Calculated properties

* La₁₂Co₂Ir₅ (space group C2/m, no. 12): r2SCAN meta-GGA mean Bader atomic volume of lanthanum 26.4 Å³, mean Bader atomic volume of cobalt 23.2 Å³, mean Bader atomic volume of iridium 37.4 Å³
* V₄W₅Mo₂ (space group C2/m, no. 12): r2SCAN meta-GGA mean Bader atomic volume of vanadium 10.7 Å³, mean Bader atomic volume of tungsten 17.7 Å³, mean Bader atomic volume of molybdenum 16.1 Å³
* rocksalt neptunium monotelluride: r²SCAN+rVV10 NN Np–Te separation 3.14 Å
* ZrNb5C5 (space group C2/m): r2SCAN meta-GGA ⟨ε_2^inter⟩ (800–2500 nm) 33
* LaMnIrSi₂ (space group I4̄m2, no. 119): r2SCAN meta-GGA Fermi-level DOS including spin-orbit effects 0.36 per eV per atom, E_coh (SOC) 5.45 eV atom⁻¹
* MgPd₂Au₃ (space group P1̄, no. 2): r2SCAN meta-GGA E_form -0.35 eV atom⁻¹
* HfWAl₆ (space group P4/mmm, no. 123): r2SCAN meta-GGA Im ε_inter at ħω = 0.5 eV 13, Im ε_inter at ħω = 0.75 eV 23, Im ε_inter at ħω = 1 eV 19, Im ε_inter at ħω = 1.25 eV 19, Im ε_inter at ħω = 1.5 eV 23, Im ε_inter at ħω = 2 eV 24
* Ba₂PtSb₃ (space group Fmmm, no. 69): r²SCAN+rVV10 Im ε_inter at ħω = 3 eV 9.8, Im ε_inter at ħω = 5 eV 6.0
* Hf₂TiPd₄Sb₄ (space group I4̄2m, no. 121): r2SCAN meta-GGA distance to the convex hull 4 meV/atom, cohesive energy 4.72 eV atom⁻¹, D_calc 8.99 g/cc, ΔE_f with SOC -0.713 eV atom⁻¹
* Cs₃AlO₃ (space group P2₁/c, no. 14): r2SCAN meta-GGA theoretical E_g 2.97 eV
* TlSnIF₂ (space group P2₁/m, no. 11): r²SCAN+rVV10 effective hole mass 19° away from the [101] direction 0.67 m₀, effective hole mass parallel to b 1.5 m₀, effective hole mass m_h parallel to [101̄] 2.1 m₀
* RbIBrF (space group R3m, no. 160): r²SCAN+rVV10 volume per atom 35.9 A^3/atom
* Ti₆VRu₅ (space group Immm, no. 71): r2SCAN meta-GGA net spin moment 0.00 μB per atom
* ScPSe₃S (space group P1̄, no. 2): r²SCAN+rVV10 electron effective mass at 12° from [110] 0.61 m₀, electron effective mass at 11° from [11̄0] 0.68 m₀, electron effective mass at 13° from c* 6.8 m₀
* MnH₁₀C₈O₁₂ (space group P1̄, no. 2): r²SCAN+U+rVV10 3d-projected electron count per Mn site in the occupied bands 5.2, occupied Mn 3d band center relative to the valence band maximum -1.98 eV, 1s-projected electron count per H site in the occupied bands 0.4, occupied H 1s band center relative to the valence band maximum -8.46 eV, 2p-projected electron count per C site in the occupied bands 2.2, occupied C 2p band center relative to the valence band maximum -6.43 eV
* CsCoRhSe₃ (space group P2₁/m, no. 11): r²SCAN+rVV10 electron effective mass along the c axis 1.6 m₀, b-axis electron effective mass 12 m₀